DFT results

Ca3Bi2Ge3O12 [Ia-3d] by derived from HSE06, and from the study of self-trapping (r2SCAN, with the carrier's self-interaction removed), with any spin-orbit correction -> calculated band gap, with any spin-orbit shift, less the depth of the self-trapped hole's level 2.29 eV
CoGaMn₂ [Imm2, orthorhombic] by r2SCAN meta-GGA -> shear modulus 77 GPa, Young's modulus 190 GPa
NOP [I2₁2₁2₁, orthorhombic] by G0W0 from r2SCAN -> calculated excess of the least direct gap over the band gap by G0W0, before the exciton 0.53 eV
Ag₁₆Al₇Ga₈InSe₃₂ [I4̄, tetragonal] by PBE0 -> band gap by PBE0 2.37 eV
Bi₂Ge₂Se₅ [P3̄m1, trigonal] by HSE06 hybrid DFT -> calculated least direct gap 0.62 eV
wurtzite GaN, substitutional zinc on the gallium site by derived from HSE06, and from the study of a defect (r2SCAN, against HSE06's band edges, with one trapped carrier's self-interaction removed) -> distance of the dopant's acceptor level from the nearer band edge 0.57 eV
Y2NiZn [P21/m] by r2SCAN meta-GGA -> net magnetic moment 0.00 μB per atom
(001) Cl₆Gd₃N surface [P1̄, triclinic] by r2SCAN meta-GGA -> surface energy 0.10 J/m²